Crystal; Case; Functional; Remark; Energy change on moving the solute from a substitutional site in bulk HfO2 to the most stable segregation site [eV]
Si on a Hf site at the (110) twin boundary of monoclinic HfO2; charge 0, one solute atom per 1.15 nm²; DD-PBE0; not checked against measurements; -1.18